Computed values

formula & system & theory & remark & vertical IP [eV] & adiabatic IE [eV] & vertical electron affinity EA_v [eV] & EA_ad [eV] & VDE (anion) [eV] \\
\hline
gaseous PtBr3 & name: platinum tribromide & ωB97M-V//ωB97X-D3(BJ) & not checked against measurements & 9.86 & 9.79 & 4.01 & 4.17 & 4.25 \\